DFT results

vdW-DF-cx predicts that a neutral Ge-site vacancy (VGe) (site 1 of 2) in germanium carbide (P2/m) (32-atom supercell, Ge-rich conditions) (remark: doubtful: it includes the strain energy of another functional's geometry) has a formation enthalpy of 2.84 eV. optB88-vdW gives a (10-11) slab of intermetallic Pt2Ag (P-3m1) (film 13.6 angstroms in thickness) an electronic DOS in a window of about ±0.2 eV centered on the Fermi energy of 1.042 states/eV per atom.